orthorhombic Ti5NbRu6 (space group Immm, no. 71) by DFT-PBEsol → E_form -0.7 eV per atom
tetragonal NaCdSb (space group P4/nmm, no. 129), aluminum substitutional on cadmium (AlCd), site fraction 1/8 by DFT-r2SCAN → lattice parameter a 4.700 Å, lattice constant c 7.538 Å, doped-site bond distance d_avg, averaged over the 12 nearest neighbours 3.233 Å, volume change per atom 0.577 %
tetragonal Pt3Al (space group P4/mbm, no. 127), gold substitutional on platinum (AuPt) (site 2 of 3), site fraction 1/24 by DFT-PBEsol → energy of substitution 0.5 eV
orthorhombic Au2Zn2Al (space group Cmc21, no. 36) by DFT-r2SCAN → Debye temperature derived from elastic moduli 223.8 K
monoclinic Ag4SbSe4 (space group C2/m, no. 12), (110) surface, 7.4 Å thick layer by DFT-r2SCAN (remark: doubtful: the gap is so narrow that the bands may be crossed or inverted) → calculated E_g (direct) 0.145 eV
orthorhombic HfTa5Mo6 (space group Immm, no. 71), (001) surface, 13.6 Å thick layer by HSEsol (remark: doubtful: it includes the strain energy of another functional's geometry) → surface energy γ 3.1 J m⁻²
trigonal Ag8Cu (space group P-31m, no. 162), (0001) surface, 6.9 Å thick layer by DFT (LDA) (remark: doubtful) → electron work function 5.0 eV
orthorhombic WRh3 (space group Pmmn, no. 59), (100) surface, 4.3 Å thick layer by DFT-HSE06 → calculated band gap 0.0 eV
tetragonal BaMg2Sb2 (space group I4/mmm, no. 139), neutral barium vacancy defect (VBa), 45-atom cell, μ_i = μ_i(pure element) by PET-OMat-S (machine-learned potential) → formation energy 3.0 eV
Rb2TeSe2 (space group Cmc21), (110) surface, 12.7 Å film by MS0 → VBM depth below vacuum 4.2 eV
rhombohedral BeCd2ZnS4 (space group R3m, no. 160) by PET-OMat-S (machine-learned potential) → bulk elastic modulus 62 GPa
cubic MgZrRhAl (space group F-43m, no. 216), mercury substitutional on aluminum (HgAl), site fraction 1/8 by DFT-r2SCAN → energy of substitution 1.4 eV